formula  symmetry  system  functional  remark  defect formation energy [eV]
Pb$_4$SnS$_4$Se  C2/m, #12  neutral point defect V$_{Pb}$ (next to 6 S), supercell size: 30 atoms, reference: pure elements  SCAN+rVV10  doubtful: it includes the strain energy of another functional's geometry  1.8